Computed values

DD-RSH-CAM run on ordered Mg0.125Zn0.875Se in F-43m, no. 216, silicon substituting for selenium (Si_Se), site 16e of an ordered alloy, 4 Zn neighbours, ⟨d⟩ = 2.47 Å finished: distance between Si and its nearest neighbor Se in the +4 charge state = 2.40 Å, off-centre displacement of the Si atom at charge +4 = 2.10 Å, distance between Si and its nearest neighbor Zn in the +2 charge state = 2.35 Å, off-centre displacement of the Si atom at charge +2 = 1.52 Å, distance between Si and its nearest neighbor Zn in the 0 charge state = 2.38 Å, off-centre displacement of the Si atom at charge 0 = 0.12 Å
HSE06 run on ordered Mg0.25Zn0.75Se in P-43m, no. 215, silicon interstitial (Si_i), ordered alloy finished: distance between Si and its nearest neighbor Se in the +2 charge state = 2.46 Å, distance between Si and its nearest neighbor Se in the +1 charge state = 2.36 Å, distance between Si and its nearest neighbor Zn in the 0 charge state = 2.29 Å